Simulation summary

Q: What does r²SCAN give for Ni<sub>8</sub>Cu<sub>3</sub>Ga<sub>4</sub>Sn<sub>2</sub>Ge<sub>2</sub> in P1, #1?
A: The shear modulus is 62 GPa and the Young's modulus is 163 GPa.

Task: estimate the r²SCAN result for Y<sub>5</sub>Ga<sub>4</sub> in Pnma, #62.
Answer: calculated band gap 0.00 eV

Task: estimate the r²SCAN result for K<sub>3</sub>CuF<sub>6</sub> in P2<sub>1</sub>/c, #14.
Answer: density 3.07 g/cm³, energy above competing phases -15 meV/atom and cohesive energy 3.74 eV/atom

Task: estimate the r²SCAN result for Pb<sub>2</sub>MgTeO<sub>6</sub> in R3, #146.
Answer: net moment 0.00 μB/atom

Q: What does LDA give for a (210)-oriented surface of pyrite-type NiAs<sub>2</sub> in Pa-3, #205 (non-spin-polarized)?
A: The work function is 5.06 eV.

Task: estimate the r²SCAN result for PdSc<sub>15</sub>O<sub>16</sub>(SeO<sub>3</sub>)<sub>8</sub> in P1, #1.
Answer: energy of formation -2.61 eV/atom

Q: What does r²SCAN give for a (001)-oriented surface of ScZr<sub>3</sub>N<sub>5</sub> in Cm, #8?
A: The surface energy is 1.35 J/m2.

Q: What does r2SCANh give for Sr<sub>2</sub>BeSb<sub>2</sub> in P4<sub>2</sub>/mcm, #132?
A: The calculated band gap is 0.62 eV.

Q: What does r²SCAN give for Zr<sub>4</sub>Fe<sub>6</sub>RuAl in P-3m1, #164?
A: The volume is 15.3 Å³/atom.

Q: What does r²SCAN give for Ti<sub>7</sub>V<sub>2</sub>Os<sub>8</sub>Si<sub>2</sub> in I4/mmm, #139 (element: Si)?
A: The surface energy of the lowest termination of the easiest face is 2.12 J/m², the work function of the lowest termination of the easiest face is 4.88 eV and the share of Si in the easiest face as seen from above is 41 %.

Task: estimate the r²SCAN result for a (100)-oriented surface of Ba<sub>2</sub>SrB<sub>2</sub>N<sub>4</sub> in Fd-3m, #227 (remark: may be polar).
Answer: surface energy 1.26 J/m2

Q: What does r²SCAN give for the (111) surface of ZrIr2Pt in P4/mmm?
A: The surface energy is 2.49 J/m2.

Q: What does r2SCAN+rVV10 give for DySF in P4/nmm, #129 (remark: 4f moments left out)?
A: The net moment is 0.00 μB/atom.

Task: estimate the the study of doping limits (r2SCAN, against HSE06's band edges) result for CaCu<sub>2</sub>ZrO<sub>4</sub> in P2/c, #13.
Answer: p-type doping limit above the valence-band top 0.00 eV and n-type doping limit below the conduction-band bottom 1.96 eV

Task: estimate the r²SCAN result for Ta<sub>2</sub>W<sub>4</sub>PdAu in Pmma, #51.
Answer: volume 16.4 Å³/atom

Task: estimate the r2SCAN+rVV10 result for NaSnP in R3m, #160.
Answer: shear modulus 23 GPa and Young's modulus 56 GPa

Q: What does r²SCAN give for Sc<sub>2</sub>VC<sub>2</sub> in P-3m1, #164?
A: The shear modulus is 70 GPa and the Young's modulus is 176 GPa.

Q: What does r2SCAN+U give for Ac<sub>3</sub>FeAl<sub>2</sub>O<sub>9</sub> in C2/m, #12?
A: The largest atomic moment is 3.95 μB, the magnetisation is 0.00 T and the lead of parallel spins over the best other order is -62 meV per magnetic atom.

Q: What does HSE06+D3 give for Bi<sub>3</sub>Al<sub>3</sub>W<sub>2</sub>S<sub>13</sub> in P312, #149?
A: The calculated least direct gap is 1.56 eV, the calculated band gap with spin-orbit coupling is 1.28 eV, the density is 5.49 g/cm³ and the energy above competing phases is 135 meV/atom.

Task: estimate the r2SCAN+U result for layered Li<sub>2</sub>MnO<sub>3</sub>.
Answer: density 3.93 g/cm³ and energy above competing phases -82 meV/atom
When Li2MnO3 (C2/m) is measured, the density is 3.9 g/cm³ (monoclinic).

Task: estimate the r2SCAN+U+rVV10 result for the (01-15) surface of SrNi4O8 in R-3m.
Answer: surface energy 1.00 J/m2

Task: estimate the HSE06 result for Be<sub>2</sub>TeSe in Pmc2<sub>1</sub>, #26.
Answer: calculated least direct gap 3.10 eV

Task: estimate the r²SCAN result for Nb<sub>4</sub>P<sub>2</sub>N<sub>3</sub> in P-3m1, #164.
Answer: density 7.04 g/cm³, energy above competing phases 198 meV/atom, cohesive energy 6.17 eV/atom and states at Fermi level 0.40 per eV per atom

Task: estimate the r²SCAN result for a (021)-oriented surface of HfTiN in Pmn2<sub>1</sub>, #31.
Answer: surface energy 2.11 J/m2